The 121Sb Mössbauer effect in Ga₃Sb₄Zn in I-42m was studied in r2SCAN+rVV10, where its Sb IS vs. InSb equals 0.37 mm/s, its signed quadrupole coupling constant (QCC) of Sb equals 3.85 mm/s, its V_zz at the Sb nucleus equals -8.78 ×10²¹ V/m² and its EFG asymmetry parameter η at the Sb site equals 0.05.
Within r2SCAN, the 121Sb Mössbauer spectrum of Zr2Ni2AlSb in I-42d is found to have a Sb IS vs. InSb of 2.59 mm/s, a signed quadrupole coupling constant (QCC) of Sb of -1.22 mm/s, a V_zz at the Sb nucleus of 2.78 ×10²¹ V/m² and an EFG asymmetry parameter η at the Sb site of 0.00.
The 121Sb Mössbauer effect in ClSbTe in P6₃mc was studied in r2SCAN+rVV10, where its Sb IS vs. InSb equals -7.63 mm/s, its signed quadrupole coupling constant (QCC) of Sb equals 0.94 mm/s, its V_zz at the Sb nucleus equals -2.13 ×10²¹ V/m² and its EFG asymmetry parameter η at the Sb site equals 0.00.
The 121Sb Mössbauer effect in Ag₆GaSb in P4/mmm was studied in r2SCAN, where its Sb IS vs. InSb equals -1.29 mm/s, its signed quadrupole coupling constant (QCC) of Sb equals -1.51 mm/s, its V_zz at the Sb nucleus equals 3.45 ×10²¹ V/m² and its EFG asymmetry parameter η at the Sb site equals 0.00.
Within r2SCAN, the 121Sb Mössbauer effect in Al₂Ni₉Sb in P4/mmm is found to have a Sb IS vs. InSb of 2.72 mm/s, a signed quadrupole coupling constant (QCC) of Sb of -2.64 mm/s, a V_zz at the Sb nucleus of 6.02 ×10²¹ V/m² and an EFG asymmetry parameter η at the Sb site of 0.00.
Within r2SCAN, the 121Sb Mössbauer effect in ordered HfSb₀.₂₅As₀.₅P₀.₂₅ in P-6m2 is found to have a Sb IS vs. InSb of 1.71 mm/s, a signed quadrupole coupling constant (QCC) of Sb of 0.35 mm/s, a V_zz at the Sb nucleus of -0.79 ×10²¹ V/m² and an EFG asymmetry parameter η at the Sb site of 0.00.
Within r2SCAN, the 121Sb Mössbauer effect in Bi₃Sb₃Zr₁₀ in P-62m is found to have a Sb IS vs. InSb of 2.00 mm/s, a signed quadrupole coupling constant (QCC) of Sb of -4.03 mm/s, a V_zz at the Sb nucleus of 9.19 ×10²¹ V/m² and an EFG asymmetry parameter η at the Sb site of 0.66.
Within r2SCAN, the 121Sb Mössbauer spectrum of MnHfSb2O8 in Cmmm is found to have a Sb IS vs. InSb of 7.63 mm/s, a signed quadrupole coupling constant (QCC) of Sb of -5.31 mm/s, a V_zz at the Sb nucleus of 12.1 ×10²¹ V/m² and an EFG asymmetry parameter η at the Sb site of 0.91.